Computed values

| Compound | Symmetry | System | Theory | Remark | Result | observed |
|---|---|---|---|---|---|---|
| Al8As3N4P | Cm | - | SevenNet-l3i5 (machine-learned potential) | - | Voigt–Reuss–Hill shear modulus 36.32 GPa; E_Hill 96.07 GPa; ω_max(Γ) of the simulation cell 555.7 cm^-1; ΔE_mix vs. Pmn21 Al2NP and Pmn21 Al2NAs -0.054 meV atom⁻¹; VRH Poisson's ratio 0.322; H_V (empirical estimate) 5.485 GPa | - |
| Co8Ge4Li3Zn | I4/mmm | - | HSE06 | - | theoretical E_g 0.00 eV | - |
| Pu2Ni2Sn | P4/mbm | (100) surface, 3.5 Å film | HISS | not the ground state | net spin moment 2.10 μB per atom | - |
| H4O4P2Zn | Pmma | - | HISS | - | theoretical widest band gap in the vicinity of the Fermi level 6.606 eV; theoretical HOMO-LUMO gap 6.606 eV | - |
| Cu2La2O5 (100) | C2/m | 12.2 Å slab | PBEsol | doubtful | work function 4.49 eV | - |
| Bi5Sn2Sr4 (001) | P2/m | 9.9 Å slab | MS0 | doubtful: it includes the strain energy of another functional's geometry | surface energy per unit area 0.50 J/m² | - |
| Rh3Sn4 (100) | C2/m | 18.8 Å slab | HSE06 | doubtful: it includes the strain energy of another functional's geometry | surface energy per unit area 1.53 J/m² | - |
| ReSiSr | P4/nmm | - | HISS | - | theoretical E_g 0.00 eV | - |
| I2O15S4 | P1 | Se_I defect (site 1 of 2), Se doping level: 25% | rVV10 | doubtful: two programs disagree under rVV10 | largest local spin magnetic moment μ_spin 0.259 μB | - |
| ZrCuSn | P63mc | - | HSE06 | - | theoretical E_g 0.00 eV | - |
| CdPb5S3Se3 | Pmm2 | neutral Cd_i defect, 24-atom simulation cell, with respect to the elemental phases | r2SCAN | - | ΔE_f 1.75 eV | - |
| LiLa2TaO6 | R-3 | (11-20) surface, 8.5 Å film | HSE06 | doubtful: the cells may differ in a second way, such as a distortion that only some of them made, so their differences needn't come from the stated change | valence band maximum below the vacuum level 7.20 eV | - |
| chalcopyrite-type P2SnZn | - | - | TM | - | theoretical widest band gap in the vicinity of the Fermi level 1.061 eV; theoretical HOMO-LUMO gap 1.061 eV | band gap = 1.45 eV (chalcopyrite, 300 K, direct, undoped) |
| CoP2U (100) | P4/nmm | 5.5 Å slab | BEEF-vdW | - | theoretical E_g 0.00 eV | - |
| FrK2H3 | P-3m1 | (11-20) surface, 8.3 Å film | HSE06 | - | valence band maximum below the vacuum level 3.85 eV | - |
| Br2HY | R3m | neutral V_H defect, calculated in a cell of 28 atoms | rVV10 | - | total spin moment per cell 1 μB; largest local spin magnetic moment μ_spin 0.083 μB | - |